DFT results

Mn₂NiPt₉ (space group P3̄m1, #164) / PET-OMat-S (machine-learned potential) (remark: without LO-TO splitting) / maximum zone-center phonon frequency (no LO-TO splitting) 202 cm-1
W₂IrCo (space group P4/mmm, #123) / HSEsol (remark: without LO-TO splitting) / maximum zone-center phonon frequency (no LO-TO splitting) 272 cm-1
monoclinic copper germanium sulfide, +0.75% (001) biaxial strain / PET-OMat-S (machine-learned potential) (remark: without LO-TO splitting) / maximum zone-center phonon frequency (no LO-TO splitting) 367 cm-1
AlW₃ (space group P4/mmm, #123) / r2SCAN meta-GGA (remark: without LO-TO splitting) / maximum zone-center phonon frequency (no LO-TO splitting) 349 cm-1
Ag₃ZnAl₆ (space group P3̄m1, #164) / SevenNet-l3i5 (machine-learned potential) (remark: without LO-TO splitting) / maximum zone-center phonon frequency (no LO-TO splitting) 280 cm-1
anti-NiAs-type niobium mononitride, [11̄00] axis strained uniaxially by -1.5% / DFT (PBEsol) (remark: without LO-TO splitting) / maximum zone-center phonon frequency (no LO-TO splitting) 666 cm-1
B₂NP (space group P3m1, #156) / N12 (remark: without LO-TO splitting) / maximum zone-center phonon frequency (no LO-TO splitting) 970 cm-1
MgZn4Se3Te2 (space group R3m) / PET-MAD-S 1.6 (machine-learned potential) (remark: without LO-TO splitting) / maximum zone-center phonon frequency (no LO-TO splitting) 315 cm-1
Sr₂SCl₂ (space group P3̄m1, #164) / r2SCAN+D3(BJ) (remark: doubtful: it relaxed to a cell whose proportions differ from the given one's by over 8%; without LO-TO splitting) / maximum zone-center phonon frequency (no LO-TO splitting) 228 cm-1
Lu2Si2O7 (space group C2/m), at 8 GPa / DFT (PBEsol) (remark: without LO-TO splitting) / maximum zone-center phonon frequency (no LO-TO splitting) 1111 cm-1
Pb₅S₂Se₂Te (space group R3m, #160) / DFT (PBEsol) (remark: without LO-TO splitting) / maximum zone-center phonon frequency (no LO-TO splitting) 218 cm-1
VNO2F6 (space group Cmmm), at 4 GPa / vdW-DF2 (remark: without LO-TO splitting) / maximum zone-center phonon frequency (no LO-TO splitting) 2198 cm-1
Zn2Ge2P3Sb (space group C2) / DFT (PBEsol) (remark: without LO-TO splitting) / maximum zone-center phonon frequency (no LO-TO splitting) 366 cm-1
HfZr₃Se₆Te₂ (space group P3m1, #156), +1.5% (0001) biaxial strain / rVV10 (remark: without LO-TO splitting) / maximum zone-center phonon frequency (no LO-TO splitting) 232 cm-1
CaBi₂O₆ (space group P3̄1m, #162), +1% (0001) biaxial strain / MACE-MPA-0 (machine-learned potential) (remark: without LO-TO splitting) / maximum zone-center phonon frequency (no LO-TO splitting) 560 cm-1
HfTi3C4 (space group Cmmm) / GFN1-xTB (tight binding) (remark: without LO-TO splitting) / maximum zone-center phonon frequency (no LO-TO splitting) 662 cm-1
Ti₃Si (space group I4/mmm, #139), keeping the Ti₃Ge lattice / BEEF-vdW (remark: without LO-TO splitting) / maximum zone-center phonon frequency (no LO-TO splitting) 308 cm-1
Ta₅C₂Ge₂Sn (space group R3m, #160) / DFT (PBEsol) (remark: without LO-TO splitting) / maximum zone-center phonon frequency (no LO-TO splitting) 719 cm-1
CdSn₃Se₄ (space group P4/mmm, #123) / DFT (PBEsol) (remark: without LO-TO splitting) / maximum zone-center phonon frequency (no LO-TO splitting) 147 cm-1
Hf₂Si (dihafnium silicide) (space group I4/mcm, #140), [110] axis strained uniaxially by +1% / HSE06 hybrid DFT (remark: without LO-TO splitting) / maximum zone-center phonon frequency (no LO-TO splitting) 346 cm-1
MnAuF₆ (space group R3̄, #148) / CHGNet 0.3.0 (machine-learned potential) (remark: without LO-TO splitting) / maximum zone-center phonon frequency (no LO-TO splitting) 367 cm-1
NiSn (space group Pmmn) / HSE06 hybrid DFT (remark: without LO-TO splitting) / maximum zone-center phonon frequency (no LO-TO splitting) 230 cm-1
Cd₃Zn₄Se₇ (space group R3m, #160), biaxially strained by +2% in the (0001) plane, cell otherwise fixed / Stillinger-Weber (force field) (remark: without LO-TO splitting) / maximum zone-center phonon frequency (no LO-TO splitting) 310 cm-1
CsMg4PAs2 (space group P4/mmm), at 1.5 GPa / vdW-DF-cx (remark: without LO-TO splitting) / maximum zone-center phonon frequency (no LO-TO splitting) 327 cm-1
SbSe (space group P3̄m1, #164) / DFT-LDA (remark: without LO-TO splitting) / maximum zone-center phonon frequency (no LO-TO splitting) 201 cm-1
SnGe2Si5 (space group Pmm2), -3.6% biaxial strain in the (100) plane / DFT-LDA (remark: without LO-TO splitting) / maximum zone-center phonon frequency (no LO-TO splitting) 500 cm-1
Ca2N2F (space group C2/c), +1% biaxial strain in the (001) plane / r2SCAN meta-GGA (remark: without LO-TO splitting) / maximum zone-center phonon frequency (no LO-TO splitting) 1239 cm-1
Ga6N2P3As (space group P3m1) / r2SCAN meta-GGA (remark: without LO-TO splitting) / maximum zone-center phonon frequency (no LO-TO splitting) 623 cm-1
Ag₂SiTe₃ (space group P2₁/c, #14) / DFT (PBEsol) (remark: without LO-TO splitting) / maximum zone-center phonon frequency (no LO-TO splitting) 368 cm-1
Bi3S3O2 (space group I4/mmm), +3% uniaxial strain along [100] / PET-OMAD-S+D3(BJ) (machine-learned potential) (remark: without LO-TO splitting) / maximum zone-center phonon frequency (no LO-TO splitting) 524 cm-1
VF₅ (vanadium pentafluoride) (space group Cc, #9) / rVV10 (remark: without LO-TO splitting) / maximum zone-center phonon frequency (no LO-TO splitting) 798 cm-1
CaAgRhH₆ (space group F4̄3m, #216), under uniaxial strain of +1.5% in the [001] direction, other dimensions fixed / r2SCAN meta-GGA (remark: without LO-TO splitting) / maximum zone-center phonon frequency (no LO-TO splitting) 1952 cm-1